Simulation summary

Task: estimate the r2SCAN meta-GGA result for ordered In₀.₇₅Ga₀.₂₅Sb₀.₂₅P₀.₇₅ (#160).
Answer: formation energy from the elements -0.3 eV/atom

Task: estimate the DFT (PBE) result for K3Zn2HgSb3 (R32).
Answer: formation energy from the elements -0.4 eV/atom

Task: estimate the PET-OMAD-S (machine-learned potential) result for Ta₄InTe₄Se₄ (#216).
Answer: formation energy from the elements -0.5 eV/atom

Q: What does DFT (PBE) give for ordered Mg₀.₂₅Zn₀.₇₅S₀.₅Se₀.₅ (#156)?
A: The formation energy from the elements is -0.9 eV/atom.